When Si on the F site (Si_F) in α-aluminum trifluoride is calculated with DD-RSH-CAM (remark: a further charge may be stable), the maximum stable charge state is 3 e and the lowest charge state that is stable is -3 e.
We ran LAK on r2SCAN geometries on an O atom (bonded to 1 In, 1 Ga and 1 Zn; 2.79 Å from the defect) at an O vacancy (charge +2; the missing O was bonded to 1 In, 1 Ga and 2 Zn; nearest metals Zn at 2.1 Å, Zn at 2.2 Å, Ga at 2.2 Å, In at 2.3 Å and Ga at 2.9 Å) in melt-quenched amorphous InGaZnO₄ (quench rate 3 K/ps) (remark: such values missed their lab check; a learned potential made the glass) and found that its ¹⁷O quadrupole coupling C_Q (eQV_zz/h) is 5.60 MHz.
When perovskite-phase SrTiO₃ with Zr occupying 1 of the Ti sites in 4 formula units ((001) epitaxial film at a biaxial misfit strain of 0%, P1 phase, pseudocubic axes chosen so that a ≤ b) is calculated with PBEsol (remark: the same calculation in r2SCAN+rVV10 missed its lab check; for one orientation of the dopants; the cell is polar, so this may be a frozen ferroelectric's response; r2SCAN+rVV10 missed a lab check of how strain shifts anatase's soft mode; omits the quantum motion that keeps real SrTiO3 non-polar), the polar soft-mode frequency ω_SM along a is 90 cm^-1, the soft-mode frequency along the b axis is 94 cm^-1, the soft-mode frequency ω_s in the c direction is 151 cm^-1, the ratio of the soft-mode dielectric strength to the ionic permittivity along a is 0.12, the soft-mode fraction of the ionic dielectric constant along b is 0.13 and the proportion of the ionic dielectric response along c arising from the soft phonon is 0.12.
When an isolated pair of neutral Rb and Zr atoms (lowest electronic state found, relative to the separate atoms) is calculated with scalar-relativistic LDA (remark: not checked against measurements), the pair interaction energy at an interatomic distance of 2.2 Å is 0.930 eV, the pair interaction energy at an interatomic distance of 2.4 Å is -0.038 eV, the pair interaction energy at an interatomic distance of 2.6 Å is -0.517 eV, the pair interaction energy at an interatomic distance of 2.8 Å is -0.810 eV and the pair interaction energy at an interatomic distance of 3 Å is -0.986 eV.
We ran harmonic transition-state theory on RPBE//rev-vdW-DF2 on the reaction SiF* → F* + Si* on Si-terminated tetragonal MoSi2(112) (remark: the surface itself rearranges) and found that its decadic logarithm of the forward rate coefficient in s⁻¹ at 200 °C is 5.7, its decadic logarithm of the forward rate coefficient in s⁻¹ at 300 °C is 6.9, its decadic logarithm of the forward rate coefficient in s⁻¹ at 400 °C is 7.8 and its base-10 logarithm of the per-site reverse rate constant in s⁻¹ at 300 °C and unit coverages is 1.0.
We ran DD-r2SCAN on N on the O site (N_O) in monoclinic hafnium dioxide in P2₁/c (O site surrounded by 3 Hf atoms averaging 2.08 Å away, m_tot(q = +5) = 0 μB, m_tot(q = +4) = 1 μB) (remark: it has rearranged away from the named sites; an unsure charge correction; such values missed their lab check) and found that its photoluminescence linewidth at 0 K for recombination of a conduction-band electron with the defect in charge state +5 is 0.60 eV.
When the gas-phase reaction TiF(OMe)3 → TiF(OMe)2 + OMe is calculated with PBE0-D3(BJ) (remark: not checked against measurements), the bond dissociation enthalpy (BDE) at 298 K is 376.7 kJ mol⁻¹ and the reaction entropy ΔS_r (298 K, 1 bar) is 187 J/(mol K).
When a Si self-interstitial (Siᵢ) in low quartz (silicon dioxide) (defect charge of +2) is calculated with r2SCAN, the Q_Si (Bader, single atom at r = 3.2 Å from the defect centre) is 3.23 e, the Q_O (Bader, single atom at r = 3.3 Å from the defect centre) is -1.66 e, the Q_Si (Bader, single atom at r = 3.4 Å from the defect centre) is 3.23 e, the Q_Si (Bader, single atom at r = 3.5 Å from the defect centre) is 3.23 e, the mean QTAIM charge q(O) of 2 atoms 3.8 Å from the centre of the defect is -1.65 e and the Q_Si (Bader, single atom at r = 4.1 Å from the defect centre) is 3.21 e.